Calculated properties

According to GGA-PBEsol, In3AlGa2P5Bi in Cm has a bulk modulus of 66 GPa. According to r2SCAN+SOC, In4Al2PSb5 in P3m1 (+3% biaxial strain in the (0001) plane) has an E(ε) − E(0) of 17.64 meV/atom and an average in-plane stress (σ$_{xx}$ + σ$_{yy}$)/2 (tensile > 0) of 2.845 GPa.